compound & method & remark & result \\
\hline
the reaction Ta(CH2)(CH3)2Cl2* → Ta(CH3)2Cl2* + CH2* on Si-terminated TaSi2(10-12) & harmonic transition-state theory on RPBE//rev-vdW-DF2 & the barrier may be far too high, as the path may not begin at the reactant's lowest pose & log₁₀ of the forward rate constant kf (s⁻¹) at 200 °C -1.0; log₁₀ of the forward rate constant kf (s⁻¹) at 300 °C 1.4; log₁₀ of the forward rate constant kf (s⁻¹) at 400 °C 3.0 \\
gas-phase reaction SiMe3(NMe2) → SiMe3 + NMe2 & a collision-limit estimate on ωB97M-V//PBE0-D3(BJ) & not checked against measurements & maximum possible log10 k∞ at 200 °C, k∞ in s⁻¹ -24.9; maximum possible log10 k∞ at 300 °C, k∞ in s⁻¹ -17.2; maximum possible log10 k∞ at 400 °C, k∞ in s⁻¹ -11.8 \\